Simulation summary

NaNi2Si2 (space group I4/mmm, no. 139); r2SCAN meta-GGA; calculated Eg: 0.00 eV
ZrMnRu2 (space group Fm-3m, no. 225); r2SCAN meta-GGA; cell volume per atom: 15.5 Å³ per atom
rock-salt zirconium nitride (space group Fm-3m, no. 225); r²SCAN+rVV10; ΔHf: -2.02 eV/atom; vs experiment: formation enthalpy -87 kcal/mol (298 K)
cubic Sc3In; GGA-PBE; net spin moment: 0.39 Bohr magnetons per atom; vs experiment: Sc3In (P63/mmc): saturation moment per atom 0.0413 μB
CrAu2 (space group C2/m, no. 12); r2SCAN meta-GGA; maximum local magnetic moment: 3.70 μ_B; magnetic polarization J: 0.00 T; absolute spin polarisation at the Fermi level: 0.0 %; energy of the lowest non-ferromagnetic order relative to the ferromagnetic state: -200 meV per magnetic atom
Mn7Al2 (space group P4_2/mnm, no. 136); r2SCAN meta-GGA; cell volume per atom: 14.1 Å³ per atom
Ti8O11 (space group P1, no. 1); r²SCAN+U; calculated direct gap Eg^dir: 0.93 eV
Hf3Co2IrSn3 (space group P-62m, no. 189); r2SCAN meta-GGA; cell volume per atom: 18.1 Å³ per atom